Relaxed structures from a DFT study of the gas-phase protolysis Ga(C2H5)3 + CH3C(O)OH → Ga(CH3C(O)O)(C2H5)2 + C2H6

They can include metastable forms and fragments. Learned potentials proposed many of the starting structures.

A free molecule (6 C, 1 Ga, 13 H and 2 O atoms, singlet), relaxed in ωB97X-D3(BJ):
22
pbc="F F F"
Ga 0.03 -0.159 0.879
C 1.357 0.927 1.832
H 0.838 1.491 2.626
H 2.05 0.246 2.357
C 2.129 1.879 0.911
H 1.451 2.58 0.4
H 2.673 1.326 0.128
H 2.87 2.481 1.463
C -1.27 -1.533 1.395
H -1.938 -1.109 2.164
H -0.728 -2.355 1.895
C -2.083 -2.067 0.209
H -2.808 -2.839 0.516
H -2.65 -1.26 -0.283
H -1.429 -2.516 -0.555
C -0.091 0.538 -2.937
H -0.448 1.555 -3.143
H 0.89 0.363 -3.397
H -0.805 -0.18 -3.37
C -0.025 0.29 -1.459
O -0.757 0.943 -0.649
O 0.745 -0.603 -0.98

The reactants' complex (8 C, 1 Ga, 19 H and 2 O atoms, singlet), relaxed in ωB97X-D3(BJ):
30
pbc="F F F"
Ga 0.154 -0.48 -0.65
C 1.012 -2.245 -0.386
H 0.228 -3.018 -0.315
H 1.596 -2.498 -1.289
C 1.915 -2.286 0.852
H 1.349 -2.053 1.77
H 2.389 -3.271 1.007
H 2.727 -1.543 0.785
C -1.282 -0.131 -1.975
H -2.009 -0.961 -1.95
H -0.834 -0.161 -2.985
C -1.997 1.208 -1.766
H -2.782 1.401 -2.518
H -1.292 2.056 -1.812
H -2.489 1.258 -0.778
C 1.386 1.081 -0.286
H 1.871 1.029 0.706
H 0.913 2.081 -0.365
C 2.472 0.995 -1.373
H 3.01 0.034 -1.321
H 2.035 1.063 -2.384
H 3.227 1.797 -1.292
C -2.378 0.374 2.948
H -3.217 1.038 2.688
H -2.739 -0.654 3.059
H -1.943 0.739 3.889
C -1.356 0.443 1.853
O -1.107 -0.499 1.11
O -0.76 1.62 1.754
H -0.101 1.583 1.025
